thermal ALD of Co on Co(0001) from Co(tmeda)Cl2, then Si2H6, doses: 10 Pa for 2 s then 100 Pa for 10 s, with 5 s purges, tmeda: tetramethylethylenediamine by a mean-field microkinetic model on rev-vdW-DF2 (worse than guessing on published processes) (remark: this model missed its lab check; the model has no sink for the precursor's carbon, so any that stays limits growth; some by-products' volatility is assumed; saturation is unsure, as dense layers rebuild the surface; no growth of Co, with solid C favoured; that may be false, as this functional puts deposition too far uphill) → net Co growth per cycle (200 °C) 0.067 atoms/nm²